Simulation summary

Task: estimate the r2SCAN+SOC result for a neutral In monovacancy (site 6 of 6) in In₃N₂P in P3m1 (36-atom cell, from the pure elements) (remark: doubtful: it includes the strain energy of another functional's geometry).
Answer: defect formation enthalpy ΔHf 5.02 eV

Q: What does r²SCAN give for a neutral La monovacancy (8-fold site) in Ga₂Ir₃La₃ in P2₁/m (32-atom cell, from the pure elements)?
A: The defect formation enthalpy ΔHf is 3.30 eV.

Q: What does SevenNet-0 (machine-learned potential) give for a neutral Hf monovacancy (site 3 of 3) in C₇Hf₃Nb₃Ta in Cm (42-atom cell, from the pure elements)?
A: The defect formation enthalpy ΔHf is 5.56 eV.

Q: What does r²SCAN give for a neutral C interstitial in PdSbSe in P2₁3 (24-atom cell, from the pure elements)?
A: The defect formation enthalpy ΔHf is 4.18 eV.